First-principles data

Q: What does r²SCAN+rVV10 give for a surface Cu atom (bonded to 9 Cu, and to Ge of the adsorbate; 0.1 Å below the adsorbate-free surface's top heavy atom) beside intact adsorbed GeF4 on adsorbate-free Cu(111) (θ = 1.14 nm⁻²) (remark: at best metastable, as a reacted form is lower)?
A: The length of the shortest copper–copper bond is 2.44 Å, the maximum bond distance r_max(Cu–Cu) is 2.65 Å and the Cu–Ge bond length to the adsorbate is 2.31 Å.